Simulation summary

| formula | symmetry | case | theory | result | lab value |
|---|---|---|---|---|---|
| A15 Mo3Ge | - | Sn on the Mo site (Sn_Mo), 1/24 substitution | r2SCAN | cell length a 4.959 angstrom; ⟨d⟩ from the doped site to its 14 NNs 2.924 angstrom; relative change in volume per atom 1.508 % | - |
| ZrSiO4 | I41/amd | - | HSE06 | cell length a 6.617 angstrom; c-axis length 5.967 angstrom | a = 6.604, c = 5.979 Å (zircon, powder, synthetic, undoped, X-ray diffraction) |
| silver indium telluride (AgInTe2) | I-42d | Ge on the In site (Ge_In), doped with 25% germanium | r2SCAN | cell length a 6.506 angstrom; c-axis length 12.78 angstrom; ⟨d⟩ from the doped site to its 4 NNs 2.769 angstrom; relative change in volume per atom -0.865 % | - |
| lithium superoxide (LiO2) | Pbca | - | PBEsol | cell length a 5.115 angstrom; lattice constant b 5.988 angstrom; c-axis length 7.364 angstrom; volumetric mass density 2.293 g/cm³; mean nearest-neighbor separation 1.553 angstrom; shortest nearest-neighbor distance 1.337 angstrom | - |